Calculated properties

isolated neutral Sr–Re diatomic system, zero of energy at infinitely separated atoms, lowest electronic state obtained
functional: scalar-relativistic LDA
remark: not checked against measurements
pair potential V(r) at r = 0.35 Å: 9624.4 eV
pair potential V(r) at r = 0.4 Å: 6609.6 eV
pair potential V(r) at r = 0.45 Å: 4651.4 eV
pair potential V(r) at r = 0.5 Å: 3299.0 eV
pair potential V(r) at r = 0.6 Å: 1732.7 eV
pair potential V(r) at r = 0.7 Å: 986.8 eV

isolated neutral Sn–Ba diatomic system, zero of energy at infinitely separated atoms, lowest electronic state obtained
functional: scalar-relativistic Hartree-Fock
remark: not checked against measurements
pair potential V(r) at r = 0.8 Å: 788.7 eV
pair potential V(r) at r = 0.9 Å: 503.0 eV
pair potential V(r) at r = 1 Å: 324.6 eV
pair potential V(r) at r = 1.1 Å: 214.7 eV
pair potential V(r) at r = 1.2 Å: 146.4 eV
pair potential V(r) at r = 1.3 Å: 102.3 eV

an isolated pair of neutral Cl and Cs atoms, lowest electronic state found, relative to the separate atoms
functional: scalar-relativistic r2SCAN
remark: not checked against measurements
pair potential V(r) at r = 1.2 Å: 85.30 eV
pair potential V(r) at r = 1.3 Å: 58.35 eV
pair potential V(r) at r = 1.4 Å: 39.86 eV
pair potential V(r) at r = 1.5 Å: 27.26 eV
pair potential V(r) at r = 1.6 Å: 18.54 eV
pair potential V(r) at r = 1.8 Å: 7.533 eV

an isolated pair of neutral Ne and Pd atoms, lowest electronic state found, relative to the separate atoms
functional: scalar-relativistic CCSD(T)
remark: not checked against measurements
pair potential V(r) at r = 0.25 Å: 5284.5 eV
pair potential V(r) at r = 0.3 Å: 3445.7 eV
pair potential V(r) at r = 0.35 Å: 2371.5 eV
pair potential V(r) at r = 0.4 Å: 1702.6 eV
pair potential V(r) at r = 0.45 Å: 1243.4 eV
pair potential V(r) at r = 0.5 Å: 908.3 eV

an isolated pair of neutral Te and Lu atoms, lowest electronic state found, relative to the separate atoms
functional: scalar-relativistic PBE0
remark: not checked against measurements
pair potential V(r) at r = 0.9 Å: 441.9 eV
pair potential V(r) at r = 1 Å: 283.1 eV
pair potential V(r) at r = 1.1 Å: 185.5 eV
pair potential V(r) at r = 1.2 Å: 123.0 eV
pair potential V(r) at r = 1.3 Å: 82.20 eV
pair potential V(r) at r = 1.4 Å: 54.97 eV

isolated neutral Mg–Sr diatomic system, zero of energy at infinitely separated atoms, lowest electronic state obtained
functional: scalar-relativistic Hartree-Fock
remark: not checked against measurements
pair potential V(r) at r = 3 Å: 0.983 eV
pair potential V(r) at r = 3.25 Å: 0.533 eV
pair potential V(r) at r = 3.5 Å: 0.290 eV
pair potential V(r) at r = 3.75 Å: 0.164 eV

an isolated pair of neutral He and Kr atoms, lowest electronic state found, relative to the separate atoms
functional: scalar-relativistic PBE0
remark: the same calculation in r2SCAN missed its lab check on noble gases' repulsion below 80 eV
pair potential V(r) at r = 0.3 Å: 628.6 eV
pair potential V(r) at r = 0.35 Å: 451.0 eV
pair potential V(r) at r = 0.4 Å: 335.7 eV
pair potential V(r) at r = 0.45 Å: 254.4 eV
pair potential V(r) at r = 0.5 Å: 194.5 eV
pair potential V(r) at r = 0.6 Å: 116.4 eV

isolated neutral K–Hg diatomic system, zero of energy at infinitely separated atoms, lowest electronic state obtained
functional: scalar-relativistic Hartree-Fock
remark: not checked against measurements
pair potential V(r) at r = 0.7 Å: 706.0 eV
pair potential V(r) at r = 0.8 Å: 425.2 eV
pair potential V(r) at r = 0.9 Å: 265.8 eV
pair potential V(r) at r = 1 Å: 172.7 eV
pair potential V(r) at r = 1.1 Å: 115.6 eV
pair potential V(r) at r = 1.2 Å: 79.10 eV

isolated neutral Sr–I diatomic system, zero of energy at infinitely separated atoms, lowest electronic state obtained
functional: scalar-relativistic PBE0
remark: not checked against measurements
pair potential V(r) at r = 1.4 Å: 62.67 eV
pair potential V(r) at r = 1.5 Å: 44.94 eV
pair potential V(r) at r = 1.6 Å: 31.93 eV
pair potential V(r) at r = 1.8 Å: 15.24 eV
pair potential V(r) at r = 2 Å: 6.086 eV
pair potential V(r) at r = 2.2 Å: 1.141 eV

an isolated pair of neutral S and Au atoms, lowest electronic state found, relative to the separate atoms
functional: scalar-relativistic CCSD(T)
remark: not checked against measurements
pair potential V(r) at r = 1 Å: 134.0 eV
pair potential V(r) at r = 1.1 Å: 82.89 eV
pair potential V(r) at r = 1.2 Å: 51.52 eV
pair potential V(r) at r = 1.3 Å: 31.72 eV
pair potential V(r) at r = 1.4 Å: 18.97 eV
pair potential V(r) at r = 1.5 Å: 10.68 eV

isolated neutral B–Lu diatomic system, zero of energy at infinitely separated atoms, lowest electronic state obtained
functional: scalar-relativistic MP2
remark: not checked against measurements
pair potential V(r) at r = 0.5 Å: 552.0 eV
pair potential V(r) at r = 0.6 Å: 308.9 eV
pair potential V(r) at r = 0.7 Å: 181.6 eV
pair potential V(r) at r = 0.8 Å: 108.0 eV
pair potential V(r) at r = 0.9 Å: 64.13 eV
pair potential V(r) at r = 1 Å: 38.21 eV

isolated neutral Sn–Pb diatomic system, zero of energy at infinitely separated atoms, lowest electronic state obtained
functional: scalar-relativistic MP2
remark: not checked against measurements; lacks spin-orbit coupling, which matters here
pair potential V(r) at r = 2 Å: 2.427 eV
pair potential V(r) at r = 2.2 Å: -0.362 eV
pair potential V(r) at r = 2.4 Å: -1.632 eV